{"compound": "F-containing a-HfO2 with 0.8 HF/nm² adsorbed (rearranged structure)", "system": "in-plane supercell area: 1.20 nm2", "method": "r2SCAN+rVV10", "remark": "one patch of a glass that a learned potential made", "mean Bader charge before the modification (surface Hf bonded to 1 F of the added atoms) [e]": 2.74, "mean Bader charge after the modification (surface Hf bonded to 1 F of the added atoms) [e]": 2.79, "mean length of the intact back bonds to F, O before the modification (surface Hf bonded to 1 F of the added atoms) [Å]": 2.070, "mean length of the intact back bonds to F, O after the modification (surface Hf bonded to 1 F of the added atoms) [Å]": 2.129}
{"compound": "Cu(100) surface carrying 11.8 adsorbed chlorine atoms per nm², with no termination before adsorption", "system": "in-plane supercell area: 1.01 nm2", "method": "r2SCAN+rVV10", "remark": "a rebuilt layer, which a real surface needn't reach", "mean Bader charge before the modification (lifted surface Cu bonded to 3 Cl of the added atoms) [e]": -0.02, "mean Bader charge after the modification (lifted surface Cu bonded to 3 Cl of the added atoms) [e]": 0.65, "mean length of the intact back bonds to Cu before the modification (lifted surface Cu bonded to 3 Cl of the added atoms) [Å]": 2.518, "mean length of the intact back bonds to Cu after the modification (lifted surface Cu bonded to 3 Cl of the added atoms) [Å]": 2.552}
{"compound": "initially clean amorphous InGaZnO4 with 12.0 O atoms per nm² replaced by S", "system": "in-plane supercell area: 1.16 nm2", "method": "r2SCAN+rVV10", "remark": "a rebuilt layer, which a real surface needn't reach; one patch of a glass that a learned potential made; the slab may be too thin", "mean Bader charge before the modification (surface Ga bonded to 1 S of the added atoms) [e]": 1.94, "mean Bader charge after the modification (surface Ga bonded to 1 S of the added atoms) [e]": 1.82, "mean length of the intact back bonds to O before the modification (surface Ga bonded to 1 S of the added atoms) [Å]": 1.900, "mean length of the intact back bonds to O after the modification (surface Ga bonded to 1 S of the added atoms) [Å]": 1.890}